At the r2SCAN level, Zr5MgSc2 (space group Amm2) shows a mean Bader basin volume (Sc) of 14.5 Å³, a mean Bader basin volume (Mg) of 8.1 Å³ and a mean Bader basin volume (Zr) of 30.1 Å³.
At the HSE06 level, ordered Rb0.5K0.5GaF4 (space group I-4) shows a computed band gap of 8.2 eV.
According to r2SCAN, Sr2Ca3Ag2 (space group C2/m) has an electrons per atom (filled shells, Ag 4d) of 9.9 and a band centre from the Fermi level (filled shells, Ag 4d) of -5.05 eV.
According to r2SCAN, Pt6Mg5Sc (space group Cmmm) (remark: metallic, and in good metals electrons carry most of the heat) has a bulk over shear modulus of 2.11, a longitudinal sound speed of 4.40 km/s, a transverse sound speed of 2.37 km/s, a mean sound speed of 2.65 km/s, a Debye temperature of 314 K and a minimum lattice thermal conductivity of 0.81 W/(m K).
According to HSE06, cadmium oxide (CdO) (space group F-43m) has a computed band gap of 1.0 eV. Experiment gives CdO (Fm-3m) an optical gap of 2.3 eV (undoped).
At the r2SCAN + spin-orbit coupling level, Ca6AsP2I3 (space group C2/m) shows a valence spin splitting of 0.00 meV, a valence spin splitting coefficient α of 0.00 eV Å, a conduction spin splitting of 0.00 meV and a conduction spin splitting coefficient α of 0.00 eV Å.
According to r2SCAN shifted to the HSE06 gap, NpAgY2O8 (space group C2/m) (remark: Its Ag is formally divalent, but has no moment here. Opposed spins weren't tried, and may lie lower and have a far wider gap, so this state and its values may be false) has a refractive index at 589 nm (at 21° from a) of 2.09, a refractive index at 589 nm (at 29° from c) of 2.46 and a refractive index at 589 nm (along b) of 2.59.
At the r2SCAN level, CaAuGa2 (space group Cmcm) shows a width of hyperbolic range of 0.00 eV and a mean interband ε2 from 800 to 2500 nm of 30.
According to r2SCAN+rVV10, InLiRb2As2 (space group Ibam) has an electron density of states mass of 0.16 m_e, an effective density of conduction states at 300 K of 1.7e+18 per cm³, a distance to the next conduction band of 0.24 eV, a hole mass of 0.79 m_e, a hole density of states mass of 1.0 m_e and an effective density of valence states at 300 K of 2.7e+19 per cm³.
According to HSE06, SrCo3O13P3 (space group P2_1/m) has a computed band gap of 2.4 eV.
According to r2SCAN+rVV10, ZnV2O2F8 (space group P-1) has a shear modulus of 13.9 GPa, a Young's modulus of 34.0 GPa, a Poisson ratio of 0.23, a density of 3.36 g/cm³, a hydrostatic bulk modulus of 17.2 GPa and a universal anisotropy index of 4.6.
At the r2SCAN level, Zn3LaP3 (space group P6_3/mmc) shows an electron effective mass of 0.51 m_e.
At the r2SCAN level, RbAu4In6 (space group P-6m2) shows a states at the Fermi level of 0.32 per eV per atom.
At the r2SCAN+rVV10 level, Bi2La4PTe (space group P2/m) shows a mean Bader charge (La) of 1.58 e, a mean Bader charge (Bi) of -1.56 e, a mean Bader charge (P) of -1.82 e and a mean Bader charge (Te) of -1.37 e.
According to r2SCAN+rVV10, C22H28Cd2Cl2N4O6 (space group P-1) has an electrons per atom (filled shells, N 2p) of 3.7, a band centre from the valence band top (filled shells, N 2p) of -5.17 eV, an electrons per atom (filled shells, H 1s) of 0.7, a band centre from the valence band top (filled shells, H 1s) of -5.58 eV, an electrons per atom (filled shells, Cd 4d) of 10 and a band centre from the valence band top (filled shells, Cd 4d) of -6.58 eV.
At the r2SCAN+rVV10 level, C14H20CoN8O8 (space group P-1) shows an electrons per atom (filled shells, Co 3d) of 7.2, a band centre from the valence band top (filled shells, Co 3d) of -1.76 eV, an electrons per atom (filled shells, C 2p) of 2.4, a band centre from the valence band top (filled shells, C 2p) of -6.88 eV, an electrons per atom (filled shells, O 2p) of 4.9 and a band centre from the valence band top (filled shells, O 2p) of -5.38 eV.
According to r2SCAN, CuNa3F7 (space group Cm) has a mean Bader charge (Na) of 0.91 e, a mean Bader charge (Cu) of 1.76 e and a mean Bader charge (F) of -0.64 e.
According to r2SCAN, Ga2Eu3 (space group C2/c) has a magnetic moment of 0.0 μB/atom.
At the r2SCAN level, Cu3YTe3 (space group R-3) shows a formation energy of -0.6 eV/atom.
At the r2SCAN level, CrNb3Se6 (space group P6322) shows a log moment slope with log volume of 1.25 and a hydrostatic bulk modulus of 69.6 GPa.
At the r2SCAN level, NiCaSi3 (space group I4mm) shows a mean interband ε2 from 800 to 2500 nm of 36.
At the HSE06 level, TiMg3BaN4 (space group Cm) shows a computed least direct gap of 3.63 eV and a computed band gap with spin-orbit coupling of 3.32 eV.
According to HSE06, Ti2HfN4 (space group Cmcm) has a computed band gap with spin-orbit coupling of 0.00 eV.
At the r2SCAN level, CuAg8 (space group P-31m) shows a plasma frequency of 8.60 eV, a rms Fermi velocity of 13.5 ×10⁵ m/s, a resistivity times mean free path of 9.23 ×10⁻¹⁶ Ω m², a lowest plasma frequency of 8.20 eV, a highest plasma frequency of 8.79 eV and a resistivity times mean free path along best axis of 8.89 ×10⁻¹⁶ Ω m².
At the r2SCAN+rVV10 level, ThK2Cl6 (space group P2_1/c) shows a nearest neighbours (Th–Cl) of 2.68 Å and a nearest neighbours (K–Cl) of 3.14 Å.
According to r2SCAN, Ta4ScC5 (space group R-3m) has a wavelength (dip in reflectance) of 520 nm and a reflectance (dip in reflectance) of 33 %.
According to r2SCAN+rVV10, MnBaSe2 (space group P2_1/c) has an electron mass (along b) of 1.2 m_e, an electron mass (at 14° from c) of 1.7 m_e and an electron mass (at 14° from the normal to the bc plane) of 2.6 m_e.
At the r2SCAN+rVV10 level, SrP4 (space group P21/c) shows a mean Bader basin volume (Sr) of 20.4 Å³ and a mean Bader basin volume (P) of 26.2 Å³.
At the r2SCAN level, Ca2Au2In (space group Immm) shows a shear modulus of 22.0 GPa, a Young's modulus of 58.7 GPa, a Poisson ratio of 0.33, a density of 7.94 g/cm³, a hydrostatic bulk modulus of 56.3 GPa and a universal anisotropy index of 1.2.
According to r2SCAN shifted to the HSE06 gap, Ca3SbN (space group P6_3/mmc) has a refractive index at long wavelengths of 2.87, an electronic permittivity of 8.22, a refractive index at 589 nm of 3.31, a birefringence at long wavelengths of 0.220, a birefringence at 589 nm of 0.104 and an onset of direct absorption at 1 per μm of 1.56 eV.
At the r2SCAN level, ZnHf2As (space group P2_1/m) shows a plasma frequency of 3.80 eV, a rms Fermi velocity of 4.80 ×10⁵ m/s, a resistivity times mean free path of 17.1 ×10⁻¹⁶ Ω m², a lowest plasma frequency of 2.56 eV, a highest plasma frequency of 5.05 eV and a resistivity times mean free path along best axis of 9.81 ×10⁻¹⁶ Ω m².
At the r2SCAN level, CaLaMgSn (space group F-43m) shows a mean Bader charge (Ca) of 1.27 e, a mean Bader charge (La) of 0.99 e, a mean Bader charge (Mg) of -0.22 e and a mean Bader charge (Sn) of -2.04 e.